First-principles data

r2SCAN meta-GGA predicts that LuIrB₄ [No. 65] has a shear modulus of 151 GPa and a Young's modulus of 376 GPa.
r²SCAN+U predicts that Cs₅Ni₂Cl₉ [No. 12] has a density of 3.46 g/cm³.